| formula | symmetry | case | theory | mean transverse normal strain [%] |
|---|---|---|---|---|
| hexagonal LuIr | No. 194 | uniaxial strain ε = +1.2% along [0001] | r2SCAN meta-GGA | -0.644 |